crystal; symmetry; method; bulk modulus [GPa]
Zr3ZnS; Cmcm, orthorhombic; r²SCAN; 121